r²SCAN predicts that Zr2Pt2GaBi (space group I-42d) has a mean phonon frequency (Zr) of 180 cm-1, a mean phonon frequency (Pt) of 116 cm-1, a mean phonon frequency (Ga) of 156 cm-1 and a mean phonon frequency (Bi) of 112 cm-1.
r²SCAN gives tetragonal Cs2 O4 U1 (space group I4/mmm) a nearest neighbours (U–O) of 1.92 Å and a nearest neighbours (Cs–O) of 3.14 Å.